Relaxed structures from a DFT study of these cases:
- C on O's site with added H near the interface of amorphous HfO2 on amorphous In2O3
- C on O's site near the interface of amorphous HfO2 on amorphous In2O3

They can include metastable forms and reference structures, such as a clean host or a free molecule. Learned potentials proposed many of the starting structures, and made any amorphous part.

A periodic cell (CHHf40In52O157, charge +6, net moment 1 μB), relaxed in HSE06:
251
Lattice="11 0 0 0 11 0 0 0 26.2338" pbc="T T T"
O 10.86 9.478 0.015
O 7.684 3.683 0.051
O 4.092 6.26 0.328
O 9.546 7.188 0.33
Hf 7.723 8.119 0.321
O 5.731 9.365 0.341
Hf 5.828 5.278 0.35
In 1.974 5.569 0.425
O 0.978 0.782 0.559
In 9.691 0.14 0.662
O 10.718 4.505 0.708
O 7.636 0.886 0.761
O 2.534 3.597 0.767
O 2.749 9.789 1.032
In 4.004 8.151 1.14
In 0.742 2.723 1.349
In 5.667 0.219 1.506
O 6.774 6.831 1.547
O 3.749 1.341 1.694
O 1.955 7.235 1.845
In 0.065 8.255 1.768
O 8.552 9.393 1.765
O 9.865 1.844 1.954
In 7.874 2.684 2.094
O 5.426 4.5 2.159
In 2.128 0.148 2.482
In 10.176 5.082 2.715
O 6.075 1.883 2.763
O 1.263 4.825 2.926
In 4.222 2.988 2.952
O 8.191 4.556 3.071
O 0.456 9.909 3.108
O 4.468 7.418 3.181
O 1.317 1.944 3.308
O 10.393 7.05 3.334
In 6.467 5.951 3.353
O 5.707 10.14 3.417
In 2.605 6.368 3.629
In 7.605 9.192 3.585
In 10.297 1.493 4.025
O 8.249 1.888 4.187
O 7.786 7.345 4.433
O 10.313 3.6 4.505
O 3.406 4.534 4.475
O 2.88 10.535 4.6
In 6.341 1.014 4.728
In 1.406 3.725 4.743
In 4.325 8.934 4.657
O 4.401 2.097 4.878
In 1.06 9.629 5.108
O 6.325 5.047 5.21
In 8.27 3.722 5.263
In 10.053 6.972 5.338
O 2.453 7.814 5.254
O 7.672 10.38 5.26
O 10.674 0.299 5.678
O 0.77 5.678 5.894
In 4.758 3.912 6.082
O 5.396 8.061 6.194
In 3.205 0.988 6.274
O 1.622 2.43 6.336
O 6.678 2.685 6.268
O 8.935 5.501 6.265
In 7.02 6.651 6.34
O 10.72 8.665 6.382
O 5.135 0.037 6.637
In 9.085 10.185 6.704
In 2.382 6.541 7.033
O 4.229 5.608 7.325
O 8.057 8.293 7.286
In 0.246 1.412 7.537
O 9.589 2.939 7.547
In 10.627 4.759 7.467
In 6.186 9.42 7.51
O 4.119 2.509 7.734
O 1.979 10.902 7.691
In 6.07 1.548 7.828
O 7.479 10.989 8.202
O 1.657 4.794 8.282
O 10.192 10.765 8.432
O 7.191 5.542 8.472
O 10.374 6.744 8.538
In 0.211 8.829 8.633
O 1.95 7.582 8.875
In 5.192 6.183 9.05
In 8.373 7.203 9.098
In 2.859 3.336 9.214
In 8.348 3.612 9.24
O 6.096 8.082 9.184
O 1.188 1.947 9.475
O 6.486 2.621 9.561
In 2.348 0.121 9.752
O 10.231 4.442 9.823
H 5.41 3.776 9.919
In 0.853 5.88 9.89
O 9.373 8.801 10.016
In 8.665 10.925 10.019
O 4.642 4.398 10.08
O 3.818 9.836 10.494
O 0.975 9.658 10.605
O 9.063 2.015 10.703
O 3.526 1.68 10.861
O 6.665 10.612 10.92
In 5.554 1.385 10.98
In 0.057 2.891 11.015
O 4.217 6.961 10.994
In 5.55 8.822 11.042
O 2.02 4.353 11.097
O 7.661 6.867 11.183
In 2.53 8.331 11.213
O 7.506 4.644 11.291
O 0.817 6.958 11.692
C 7.31 5.806 11.793
In 10.345 8.579 11.841
In 3.784 5.186 12.003
O 9.06 10.365 12.175
In 8.205 3.029 12.551
O 0.856 1.722 12.701
O 6.619 1.674 12.667
O 10.159 3.889 12.748
In 2.908 2.175 12.88
O 6.74 5.928 12.933
O 4.435 3.538 13.069
O 6.096 8.901 13.11
In 7.204 10.753 13.144
In 0.02 5.66 13.217
O 3.138 8.694 13.243
In 10.461 0.175 13.425
O 9.599 7.249 13.409
O 0.298 9.291 13.631
In 7.655 7.652 13.887
O 9.257 1.777 13.994
O 1.461 4.145 14.145
O 4.047 5.926 14.127
O 3.609 0.851 14.314
O 7.214 3.728 14.359
In 2.224 10.22 14.498
Hf 0.134 2.718 14.692
Hf 4.402 8.003 14.658
Hf 5.283 4.142 14.867
O 8.707 9.24 14.945
O 0.644 6.516 15.004
O 0.637 0.619 15.116
O 6.995 0.445 15.16
O 6.267 7.655 15.434
Hf 10.568 8.231 15.389
Hf 2.373 5.504 15.531
Hf 7.946 2.322 15.621
O 9.693 3.783 15.619
O 4.019 9.687 15.7
O 3.514 3.797 15.877
O 1.36 8.958 15.908
Hf 4.855 0.549 16.065
O 5.84 2.544 16.221
O 3.323 7.206 16.234
O 8.934 6.619 16.381
O 9.283 1.013 16.523
O 0.874 2.491 16.605
O 5.861 5.261 16.579
Hf 8.17 10.342 16.64
O 10.159 9.675 17.099
Hf 7.019 7.034 17.175
O 6.073 10.385 17.238
Hf 9.311 4.799 17.274
O 1.754 5.043 17.337
Hf 0.181 0.686 17.432
O 3.563 1.068 17.452
O 8.009 3.236 17.47
Hf 2.545 3.112 17.646
Hf 2.298 8.398 17.597
O 0.496 7.411 17.944
O 8.029 8.63 17.882
Hf 6.213 3.941 18.03
O 1.495 10.239 18.202
O 7.619 5.513 18.413
O 4.391 3.311 18.56
O 10.576 4.452 18.716
O 8.051 10.905 18.732
O 1.56 1.707 18.918
Hf 10.015 8.543 18.922
O 5.998 7.671 18.957
O 10.162 1.485 19.063
O 2.863 6.739 19.144
O 3.598 9.196 19.067
Hf 6.443 9.761 19.117
Hf 1.089 5.799 19.31
Hf 2.966 0.217 19.4
O 2.137 3.981 19.599
O 5.049 0.018 19.847
O 8.941 7.216 19.936
Hf 0.211 2.925 20.126
O 6.006 4.499 20.106
O 10.265 9.935 20.283
Hf 8.879 0.656 20.434
Hf 7.094 6.377 20.377
Hf 4.081 3.607 20.549
O 0.369 7.548 20.475
Hf 3.874 7.758 20.453
O 7.177 1.856 20.713
O 3.571 1.699 20.89
O 0.248 4.921 21.115
O 7.139 10.186 21.081
O 1.871 10.733 21.163
O 8.449 5.086 21.271
O 9.576 2.478 21.363
O 5.431 7.023 21.366
Hf 5.644 0.8 21.642
Hf 0.734 9.158 21.749
Hf 7.418 3.52 21.915
O 3.201 4.814 21.862
Hf 9.858 6.516 21.864
O 2.626 8.122 21.909
O 1.056 2.482 21.957
O 7.783 7.487 22.118
O 5.337 2.86 22.205
O 9.261 0.145 22.424
O 9.944 8.502 22.651
O 4.22 10.887 22.731
Hf 2.476 1.093 22.783
Hf 8.043 9.556 22.909
Hf 1.311 4.417 22.957
O 6.338 4.96 22.988
O 0.714 6.479 23.02
Hf 10.198 1.774 23.328
Hf 6.294 6.946 23.433
O 6.737 0.426 23.55
O 8.2 2.93 23.64
Hf 4.373 4.449 23.582
O 6.127 8.956 23.624
O 2.952 2.874 23.705
O 4.383 6.53 23.738
O 0.789 0.583 23.788
O 1.074 9.021 23.832
Hf 2.487 7.324 23.931
O 9.37 6.185 23.95
O 10.827 3.627 24.083
O 2.472 5.223 24.44
Hf 4.949 10.301 24.588
Hf 10.401 7.847 24.724
O 3.113 0.516 24.827
O 8.541 8.982 24.832
O 3.416 8.925 24.919
O 9.296 1.157 25.074
Hf 7.347 1.774 25.137
In 9.355 4.617 25.308
O 6.852 6.59 25.332
O 5.062 3.801 25.376
Hf 1.696 10.227 25.493
O 1.176 7.186 25.568
O 5.44 1.04 25.691
In 3.623 2.25 25.882

A periodic cell (CHHf40In52O157, charge +3), relaxed in HSE06:
251
Lattice="11 0 0 0 11 0 0 0 26.2338" pbc="T T T"
O 10.868 9.497 0.041
Hf 5.626 5.453 0.313
O 9.525 7.186 0.332
Hf 7.718 8.128 0.301
O 5.765 9.43 0.321
O 0.018 4.497 0.395
O 3.909 6.376 0.445
O 1.027 0.858 0.545
In 1.817 5.618 0.538
In 9.812 0.217 0.659
O 7.719 0.837 0.758
O 2.736 3.642 0.976
O 2.703 9.734 1.072
In 4.11 8.257 1.25
In 0.76 2.864 1.42
In 5.713 0.297 1.456
O 3.795 1.279 1.637
O 6.549 7.026 1.571
O 8.614 9.291 1.786
In 10.767 8.284 1.934
O 9.901 1.892 1.976
In 7.941 2.761 2.035
O 5.663 4.487 2.033
O 1.564 7.193 1.99
In 2.093 0.163 2.44
O 8.487 4.681 2.644
O 6.126 1.947 2.714
In 4.251 3.074 2.735
O 1.079 4.686 2.878
O 0.258 10.099 3.084
In 6.838 5.769 3.223
O 4.156 7.624 3.242
O 1.324 1.907 3.285
O 5.623 10.215 3.359
In 7.484 9.235 3.494
In 10.223 5.208 3.571
In 2.38 6.443 3.735
O 10.287 7.333 3.808
In 10.269 1.453 4.028
O 8.246 2.091 4.189
O 3.53 4.589 4.17
O 7.393 7.42 4.385
In 1.709 3.53 4.597
In 4.128 9.158 4.636
O 2.66 10.657 4.559
In 6.301 1.044 4.683
O 4.28 2.154 4.734
O 10.565 3.389 4.878
O 7.82 10.515 5.034
O 6.408 4.963 5.145
In 0.836 9.617 5.055
O 2.273 8.021 5.286
O 9.182 5.336 5.5
O 1.32 5.522 5.558
In 8.257 3.527 5.671
O 10.597 0.386 5.763
In 9.467 7.317 5.765
In 4.758 3.864 5.922
In 6.281 6.826 6.086
In 3.157 0.996 6.211
O 6.57 2.545 6.329
O 5.072 0.096 6.376
O 1.685 2.476 6.414
O 4.921 8.328 6.352
O 10.557 8.902 6.579
In 8.915 10.323 6.747
In 10.909 4.568 6.835
O 4.421 5.713 7.045
In 2.457 6.65 6.954
O 7.846 7.998 6.995
O 9.586 2.996 7.508
In 0.245 1.446 7.569
O 4.11 2.677 7.719
O 1.849 10.875 7.702
O 10.12 6.295 7.768
In 5.854 1.469 7.932
In 5.638 9.527 7.864
O 7.355 10.749 8.104
O 1.608 4.929 8.251
O 7.311 5.204 8.503
O 1.713 7.652 8.607
In 0.475 9.303 8.599
O 10.036 10.92 8.576
In 8.35 7.011 8.762
In 5.341 5.848 8.92
O 6.061 7.831 9.139
In 2.838 3.546 9.198
O 4.663 10.959 9.176
In 8.52 3.595 9.279
O 1.303 2.054 9.429
In 0.411 6.206 9.497
O 6.935 2.045 9.618
In 2.624 0.32 9.679
O 9.838 8.071 9.784
In 8.426 0.216 9.974
O 10.233 4.584 10.09
O 4.377 4.63 10.166
O 1.424 9.844 10.524
O 9.285 2.049 10.767
In 5.569 1.06 10.971
O 6.693 10.241 10.995
In 0.202 2.972 11.066
O 7.237 6.625 11.15
O 3.59 1.447 11.204
O 3.909 7.348 11.16
In 5.695 8.417 11.161
O 7.582 4.441 11.274
O 2.056 4.003 11.427
C 6.969 5.484 11.587
O 0.752 6.872 11.585
In 9.915 8.299 11.802
In 2.208 8.43 11.819
O 9.123 10.285 11.896
In 3.556 5.404 11.966
H 6.164 5.385 12.323
In 8.263 2.793 12.516
O 6.753 1.39 12.631
O 0.868 1.69 12.762
In 2.929 2.448 12.901
O 10.134 3.811 12.911
O 4.45 3.856 13.141
In 0.128 5.579 13.112
In 10.512 0.077 13.221
O 6 8.746 13.199
In 7.3 10.402 13.237
O 9.377 6.923 13.305
O 0.248 9.084 13.28
O 3.284 9.228 13.367
O 3.21 6.43 13.808
O 9.255 1.64 14.019
O 1.427 4.139 14.206
O 7.349 3.881 14.303
In 7.834 6.024 14.269
O 5.781 6.133 14.265
O 3.674 1.208 14.524
Hf 0.1 2.666 14.627
Hf 4.561 8.007 14.57
O 8.843 9.496 14.667
In 2.366 10.565 14.651
Hf 5.27 4.21 14.932
O 0.393 6.485 15.046
O 0.523 0.537 15.073
Hf 10.581 8.362 15.145
O 6.948 0.39 15.183
Hf 2.251 5.643 15.505
Hf 7.969 2.241 15.633
O 1.381 8.961 15.611
O 9.675 3.668 15.7
O 6.181 8.301 15.825
O 3.497 4.019 15.882
O 3.932 9.787 15.934
Hf 4.935 0.596 16.153
O 5.912 2.595 16.186
O 8.556 6.366 16.183
O 3.427 7.182 16.262
O 0.948 2.458 16.537
Hf 8.163 10.169 16.524
O 9.182 0.924 16.587
O 5.817 5.252 16.747
O 10.16 9.493 16.927
Hf 6.755 7.066 17.17
Hf 9.267 4.752 17.331
Hf 2.366 8.583 17.327
Hf 0.15 0.786 17.408
O 1.727 5.109 17.386
O 8.026 3.189 17.515
O 6.267 10.681 17.476
O 3.708 1.173 17.588
Hf 2.553 3.193 17.651
O 8.037 8.469 17.795
O 1.547 10.422 17.905
O 0.706 7.56 18.034
Hf 6.271 3.94 18.134
O 4.395 3.446 18.538
O 7.647 5.532 18.492
O 10.588 4.515 18.741
O 8.489 10.497 18.807
O 1.545 1.733 18.898
Hf 10.034 8.655 18.91
O 10.14 1.576 19.037
O 5.939 7.739 19.044
O 3.323 9.129 19.042
Hf 6.637 9.706 19.159
Hf 1.204 5.878 19.328
Hf 2.977 0.198 19.36
O 3.104 6.422 19.517
O 2.142 3.952 19.608
O 8.967 7.332 19.956
O 5.018 10.65 19.988
Hf 0.245 2.978 20.12
O 6.06 4.469 20.172
O 10.502 9.991 20.294
Hf 7.171 6.391 20.405
Hf 8.981 0.632 20.451
Hf 4.092 3.628 20.536
O 0.407 7.538 20.524
Hf 3.974 7.815 20.468
O 7.206 1.808 20.599
O 3.705 1.674 20.772
O 0.299 4.947 21.127
O 7.259 10.214 21.077
O 1.958 10.746 21.165
O 9.614 2.482 21.346
O 8.498 5.106 21.288
O 5.496 6.985 21.424
Hf 5.685 0.749 21.616
Hf 0.839 9.142 21.765
O 1.135 2.49 21.932
Hf 7.444 3.491 21.854
O 3.228 4.739 21.925
Hf 9.93 6.544 21.882
O 2.732 8.13 21.973
O 7.846 7.51 22.137
O 5.382 2.818 22.196
O 9.327 0.134 22.408
O 10.013 8.533 22.67
Hf 2.502 1.089 22.793
O 4.254 10.929 22.75
Hf 8.08 9.566 22.934
Hf 1.345 4.443 22.967
O 6.403 4.914 23.007
O 0.767 6.497 23.04
Hf 10.235 1.787 23.308
Hf 6.369 6.908 23.437
O 6.779 0.353 23.505
O 8.198 2.794 23.526
Hf 4.426 4.405 23.59
O 6.15 8.915 23.63
O 0.834 0.594 23.774
O 3.003 2.835 23.773
O 1.137 9.041 23.848
O 4.478 6.471 23.869
O 10.786 3.655 23.958
O 9.406 6.238 23.963
Hf 2.556 7.311 23.985
O 2.5 5.212 24.457
Hf 4.992 10.316 24.579
Hf 10.451 7.889 24.75
O 8.555 9.001 24.843
O 3.143 0.484 24.863
O 3.48 8.929 24.935
O 9.369 1.124 25.039
Hf 7.435 1.762 25.124
In 9.444 4.679 25.344
O 5.047 3.865 25.43
O 6.894 6.568 25.367
Hf 1.734 10.187 25.53
O 5.5 1.094 25.631
O 1.226 7.256 25.564
In 3.601 2.258 25.889
O 7.861 3.551 26.159

A periodic cell (CHHf40In52O157, charge +7), relaxed in r2SCAN:
251
Lattice="11 0 0 0 11 0 0 0 26.2338" pbc="T T T"
O 10.861 9.471 0.003
O 7.689 3.691 0.062
O 4.096 6.246 0.327
O 9.543 7.149 0.298
Hf 7.718 8.112 0.313
O 5.759 9.351 0.335
Hf 5.837 5.268 0.357
In 1.96 5.574 0.451
O 0.987 0.775 0.554
In 9.704 0.144 0.659
O 10.76 4.529 0.709
O 7.644 0.882 0.768
O 2.58 3.603 0.796
O 2.768 9.786 1.027
In 4.021 8.139 1.154
In 0.767 2.727 1.348
In 5.67 0.21 1.51
O 6.785 6.832 1.564
O 3.758 1.325 1.688
In 0.035 8.264 1.774
O 8.604 9.357 1.765
O 9.881 1.867 1.944
O 1.957 7.262 1.869
In 7.869 2.681 2.111
O 5.441 4.479 2.161
In 2.146 0.134 2.49
In 10.187 5.067 2.742
O 6.07 1.87 2.791
O 1.289 4.812 2.917
In 4.206 2.981 2.959
O 8.198 4.545 3.094
O 0.426 9.941 3.119
O 4.49 7.381 3.202
O 1.355 1.942 3.317
In 6.465 5.923 3.378
O 10.411 7.05 3.356
O 5.707 10.106 3.411
In 7.614 9.146 3.571
In 2.598 6.366 3.655
In 10.321 1.452 4.001
O 8.265 1.837 4.194
O 10.336 3.576 4.507
O 3.43 4.533 4.514
O 7.798 7.305 4.467
O 2.883 10.525 4.586
In 1.432 3.708 4.75
In 4.342 8.922 4.674
In 6.34 0.979 4.752
O 4.389 2.066 4.895
In 1.063 9.617 5.124
O 6.348 4.965 5.231
In 8.298 3.646 5.316
O 2.479 7.824 5.291
O 7.647 10.318 5.266
In 10.008 6.985 5.358
O 10.677 0.288 5.684
O 0.806 5.7 5.869
In 4.785 3.84 6.125
O 5.358 7.952 6.209
In 3.196 0.947 6.285
O 6.685 2.591 6.33
O 8.95 5.46 6.284
O 1.65 2.441 6.376
In 7.013 6.567 6.385
O 10.72 8.663 6.403
O 5.107 10.95 6.625
In 9.069 10.169 6.714
In 2.45 6.534 7.055
O 8.075 8.224 7.268
O 9.605 2.931 7.442
In 10.678 4.75 7.42
O 4.266 5.511 7.421
In 0.239 1.392 7.527
In 6.177 9.324 7.495
O 1.936 10.843 7.678
O 4.133 2.42 7.787
In 6.048 1.424 7.91
O 7.472 10.871 8.172
O 1.665 4.819 8.282
O 10.16 10.784 8.444
O 7.239 5.487 8.494
O 10.365 6.763 8.532
In 0.229 8.879 8.635
O 1.95 7.582 8.898
In 8.39 3.62 9.115
In 8.373 7.214 9.138
In 2.88 3.376 9.198
In 5.252 6.017 9.187
O 6.151 7.972 9.191
O 1.225 1.965 9.425
O 6.738 2.489 9.511
In 2.394 0.175 9.744
O 10.223 4.399 9.797
In 0.793 5.9 9.883
O 9.368 8.83 10.052
In 8.584 10.919 10.051
O 4.531 4.35 10.255
O 3.786 9.778 10.307
O 0.973 9.706 10.594
O 9.196 1.938 10.672
O 3.526 1.745 10.87
In 5.535 8.909 10.946
O 6.609 10.693 10.867
In 0.148 2.857 11.022
O 4.237 6.991 11.012
In 5.444 2.595 11.092
O 1.865 4.409 11.139
In 2.526 8.332 11.123
O 7.726 6.818 11.253
O 7.369 4.601 11.353
O 0.806 7.011 11.681
C 7.282 5.787 11.868
In 10.381 8.688 11.869
In 3.617 5.26 12.018
O 8.87 10.271 12.35
In 8.373 2.931 12.381
O 6.591 1.938 12.676
O 10.176 3.904 12.743
O 0.88 1.757 12.755
In 2.89 2.13 12.879
In 6.88 10.915 12.942
O 4.44 3.546 12.995
O 6.732 5.972 13.015
O 5.962 8.947 13.086
In 0.039 5.686 13.171
O 3.104 8.681 13.207
O 9.595 7.253 13.467
In 7.659 7.856 13.747
O 0.271 9.254 13.702
O 9.242 1.803 13.977
In 9.963 10.857 14.012
O 1.481 4.162 14.13
O 4.019 5.922 14.104
O 3.604 0.802 14.298
O 7.344 3.916 14.373
H 7.891 4.708 14.432
In 2.126 10.197 14.431
Hf 0.167 2.674 14.613
Hf 4.406 8.033 14.611
Hf 5.203 4.178 14.855
O 0.649 6.475 15
O 8.799 9.253 15.04
O 6.997 0.404 15.084
O 0.569 0.575 15.164
O 6.313 7.715 15.388
Hf 2.357 5.514 15.533
Hf 10.576 8.101 15.523
Hf 7.954 2.275 15.593
O 9.692 3.759 15.595
O 3.96 9.664 15.711
O 3.52 3.795 15.845
O 1.355 8.927 15.927
Hf 4.819 0.525 16.031
O 5.842 2.541 16.041
O 3.357 7.187 16.221
O 8.99 6.602 16.386
O 9.255 0.992 16.472
O 5.872 5.264 16.524
O 0.902 2.48 16.562
Hf 8.113 10.338 16.703
Hf 7.034 7.047 17.133
O 10.162 9.736 17.178
O 6.037 10.364 17.219
Hf 9.319 4.759 17.266
O 1.751 5.033 17.331
Hf 0.209 0.671 17.442
O 3.564 1.088 17.425
O 7.979 3.193 17.44
Hf 2.532 3.099 17.644
Hf 2.364 8.406 17.577
O 0.487 7.416 17.873
O 8.043 8.619 17.883
Hf 6.219 3.964 18.022
O 1.553 10.236 18.2
O 7.632 5.505 18.377
O 4.401 3.319 18.523
O 10.58 4.433 18.703
O 7.974 10.932 18.731
O 1.557 1.703 18.914
O 6.005 7.638 18.907
Hf 10.039 8.547 18.933
O 10.141 1.496 19.03
O 2.849 6.763 19.099
O 3.699 9.207 19.092
Hf 6.366 9.754 19.132
Hf 1.085 5.805 19.287
Hf 2.986 0.229 19.416
O 2.142 3.986 19.586
O 5.067 0.123 19.807
O 8.959 7.207 19.925
Hf 0.206 2.927 20.128
O 6.004 4.521 20.073
O 10.263 9.957 20.28
Hf 8.865 0.667 20.419
Hf 7.101 6.389 20.356
O 0.399 7.569 20.441
Hf 4.083 3.624 20.532
Hf 3.86 7.733 20.463
O 7.18 1.871 20.706
O 3.55 1.727 20.892
O 0.255 4.934 21.097
O 7.107 10.175 21.071
O 1.88 10.738 21.148
O 8.459 5.086 21.244
O 9.574 2.493 21.351
O 5.446 7.052 21.351
Hf 5.643 0.828 21.647
Hf 0.743 9.168 21.749
O 3.216 4.847 21.838
Hf 7.436 3.528 21.913
Hf 9.859 6.518 21.856
O 2.627 8.125 21.917
O 1.054 2.491 21.952
O 7.79 7.496 22.098
O 5.339 2.878 22.193
O 9.244 0.165 22.411
O 9.95 8.516 22.633
O 4.218 10.883 22.712
Hf 2.473 1.1 22.786
Hf 8.044 9.565 22.898
Hf 1.315 4.427 22.957
O 6.35 4.974 22.963
O 0.712 6.486 23.02
Hf 10.196 1.787 23.326
Hf 6.317 6.95 23.433
O 6.737 0.443 23.539
O 8.204 2.944 23.64
Hf 4.387 4.458 23.572
O 6.132 8.96 23.618
O 2.958 2.885 23.692
O 4.4 6.54 23.729
O 0.78 0.586 23.78
O 1.086 9.03 23.826
O 9.351 6.201 23.921
Hf 2.501 7.326 23.941
O 10.827 3.649 24.08
O 2.482 5.227 24.441
Hf 4.957 10.304 24.577
Hf 10.406 7.853 24.71
O 3.113 0.517 24.815
O 8.543 8.986 24.822
O 3.434 8.921 24.918
O 9.296 1.163 25.068
Hf 7.349 1.789 25.141
In 9.359 4.666 25.332
O 6.863 6.58 25.334
O 5.091 3.797 25.356
Hf 1.708 10.218 25.495
O 1.184 7.201 25.572
O 5.448 1.037 25.69
In 3.637 2.252 25.877

A periodic cell (CHHf40In52O157, charge +7), relaxed in r2SCAN:
251
Lattice="11 0 0 0 11 0 0 0 26.2338" pbc="T T T"
O 7.695 3.689 0.057
O 4.099 6.255 0.326
O 9.555 7.167 0.311
Hf 7.725 8.121 0.309
O 5.766 9.358 0.329
Hf 5.84 5.277 0.355
In 1.965 5.576 0.45
O 0.999 0.79 0.551
In 9.715 0.152 0.66
O 10.768 4.537 0.7
O 7.653 0.882 0.764
O 2.604 3.609 0.828
O 2.763 9.787 1.029
In 4.024 8.148 1.144
In 0.773 2.74 1.355
In 5.674 0.219 1.498
O 6.784 6.85 1.562
O 3.758 1.319 1.674
In 0.032 8.269 1.766
O 8.61 9.368 1.76
O 9.887 1.882 1.936
O 1.954 7.266 1.862
In 7.871 2.693 2.098
O 5.443 4.497 2.16
In 2.143 0.146 2.482
In 10.182 5.087 2.733
O 6.063 1.891 2.765
In 4.187 2.997 2.924
O 1.275 4.822 2.922
O 8.197 4.562 3.086
O 0.412 9.96 3.103
O 4.488 7.397 3.195
O 1.358 1.953 3.326
In 6.457 5.947 3.372
O 10.425 7.065 3.367
O 5.706 10.118 3.401
In 2.596 6.379 3.645
In 7.617 9.16 3.562
In 10.318 1.464 3.995
O 8.263 1.85 4.169
O 10.329 3.584 4.511
O 3.419 4.548 4.493
O 7.8 7.321 4.461
O 2.87 10.532 4.581
In 6.332 0.991 4.718
In 4.338 8.936 4.665
In 1.42 3.728 4.761
O 4.367 2.075 4.858
In 1.048 9.621 5.097
O 6.342 4.991 5.222
O 7.658 10.344 5.245
In 8.289 3.668 5.29
O 2.466 7.835 5.279
In 10.001 7 5.364
O 10.693 0.316 5.688
O 0.793 5.705 5.902
In 4.78 3.852 6.078
O 5.352 7.96 6.195
In 3.187 0.959 6.263
O 6.678 2.602 6.272
O 8.94 5.472 6.278
O 1.666 2.495 6.414
In 7.012 6.586 6.38
O 10.717 8.687 6.4
O 5.105 10.96 6.586
In 9.069 10.2 6.702
In 2.428 6.561 7.055
O 8.074 8.254 7.249
O 4.219 5.493 7.404
In 0.239 1.427 7.54
O 9.607 2.951 7.49
In 10.644 4.783 7.457
In 6.171 9.347 7.474
O 4.147 2.421 7.727
O 1.946 10.911 7.714
In 6.06 1.44 7.861
O 7.475 10.9 8.145
O 1.634 4.861 8.349
O 10.152 10.816 8.445
O 7.228 5.506 8.487
O 10.34 6.795 8.528
In 0.221 8.925 8.631
O 1.935 7.637 8.877
In 2.874 3.367 9.073
In 8.34 7.251 9.123
O 6.117 7.982 9.134
In 8.385 3.61 9.176
In 5.232 6.019 9.155
O 1.2 2.044 9.445
O 6.665 2.554 9.448
In 2.41 0.241 9.778
O 10.188 4.463 9.861
In 0.765 5.976 9.902
In 8.572 10.961 10.04
O 9.355 8.851 10.056
O 4.403 4.385 10.219
O 3.809 9.829 10.343
O 0.985 9.795 10.588
O 9.122 1.994 10.707
O 6.657 10.597 10.845
O 3.483 1.818 10.87
In 5.547 8.864 10.941
O 4.245 7.02 10.992
In 5.411 2.656 11.065
In 0.085 2.866 11.062
In 2.542 8.381 11.111
O 7.479 6.779 11.206
O 7.185 4.567 11.377
O 1.702 4.661 11.423
O 0.802 7.174 11.647
C 7.074 5.753 11.878
In 10.44 8.844 11.854
In 3.638 5.306 12.04
H 9.015 6.661 12.17
O 8.877 10.248 12.43
O 6.576 1.87 12.536
In 8.303 3.022 12.533
O 0.908 1.769 12.74
O 10.175 3.919 12.782
In 2.905 2.172 12.935
In 6.873 10.903 12.92
O 4.464 3.577 12.983
In 0.323 5.595 13.042
O 6.596 5.957 13.046
O 9.415 7.054 12.965
O 5.955 8.931 13.11
O 3.091 8.699 13.221
In 7.627 7.84 13.813
O 0.18 9.149 13.809
O 9.26 1.766 13.975
O 4.012 5.947 14.102
O 1.531 4.082 14.192
In 9.9 10.799 14.158
O 3.632 0.793 14.309
O 7.264 3.74 14.356
In 2.123 10.189 14.428
Hf 0.157 2.628 14.621
Hf 4.402 8.031 14.627
Hf 5.343 4.179 14.834
O 0.656 6.473 14.912
O 7.018 0.371 15.077
O 0.609 0.54 15.143
O 8.829 9.073 15.111
O 6.298 7.692 15.43
Hf 2.396 5.481 15.534
Hf 7.941 2.298 15.595
O 9.714 3.69 15.637
Hf 10.676 8.067 15.718
O 3.954 9.646 15.755
O 3.574 3.809 15.871
Hf 4.832 0.525 16.039
O 1.427 8.939 15.973
O 5.843 2.514 16.155
O 3.384 7.16 16.242
O 9.307 0.91 16.419
O 9.043 6.586 16.433
O 5.916 5.25 16.543
O 0.931 2.431 16.573
Hf 8.116 10.314 16.73
Hf 7.071 7.017 17.157
O 10.192 9.71 17.211
O 6.043 10.329 17.215
Hf 9.33 4.716 17.268
O 1.74 5.021 17.324
O 3.566 1.066 17.433
Hf 0.244 0.652 17.462
O 8.004 3.15 17.48
Hf 2.565 3.095 17.624
Hf 2.466 8.417 17.598
O 0.506 7.42 17.826
O 8.061 8.607 17.93
Hf 6.229 3.92 18.019
O 1.592 10.212 18.246
O 7.648 5.472 18.395
O 4.412 3.286 18.552
O 10.594 4.414 18.711
O 7.959 10.946 18.72
O 1.583 1.7 18.933
O 6.025 7.606 18.915
O 10.161 1.476 19.023
Hf 10.059 8.527 18.965
O 2.854 6.788 19.09
O 3.797 9.209 19.128
Hf 6.344 9.742 19.133
Hf 1.1 5.789 19.269
Hf 3.014 0.242 19.429
O 2.164 3.995 19.582
O 5.097 0.174 19.791
O 8.992 7.168 19.94
Hf 0.226 2.917 20.124
O 6.02 4.496 20.094
O 10.265 9.949 20.292
Hf 8.871 0.662 20.41
Hf 7.119 6.362 20.355
O 0.429 7.57 20.422
Hf 4.096 3.617 20.542
Hf 3.881 7.71 20.485
O 7.197 1.863 20.723
O 3.556 1.724 20.917
O 0.274 4.93 21.093
O 7.105 10.161 21.065
O 1.893 10.731 21.159
O 9.594 2.478 21.341
O 8.474 5.072 21.267
O 5.461 7.016 21.36
Hf 5.654 0.826 21.65
O 3.228 4.851 21.845
Hf 0.761 9.161 21.752
Hf 7.44 3.521 21.921
Hf 9.877 6.503 21.86
O 2.645 8.119 21.928
O 1.07 2.488 21.956
O 7.801 7.489 22.095
O 5.348 2.869 22.211
O 9.247 0.16 22.407
O 9.964 8.507 22.631
O 4.23 10.87 22.71
Hf 2.485 1.094 22.789
Hf 8.052 9.556 22.889
Hf 1.329 4.423 22.955
O 6.363 4.96 22.989
O 0.728 6.483 23.016
Hf 10.209 1.778 23.319
Hf 6.334 6.942 23.434
O 6.75 0.432 23.541
O 8.223 2.94 23.642
Hf 4.397 4.456 23.58
O 6.14 8.951 23.615
O 2.965 2.882 23.702
O 4.414 6.536 23.738
O 0.789 0.579 23.781
O 1.098 9.025 23.827
O 9.364 6.197 23.928
Hf 2.513 7.321 23.949
O 10.84 3.641 24.075
O 2.488 5.223 24.449
Hf 4.969 10.3 24.575
Hf 10.414 7.854 24.71
O 3.124 0.513 24.812
O 8.551 8.982 24.815
O 3.442 8.918 24.927
O 9.309 1.157 25.064
Hf 7.362 1.779 25.136
In 9.366 4.645 25.317
O 6.878 6.582 25.337
O 5.087 3.802 25.37
Hf 1.714 10.22 25.493
O 1.189 7.2 25.572
O 5.455 1.041 25.681
In 3.636 2.253 25.874
O 10.869 9.482 26.23
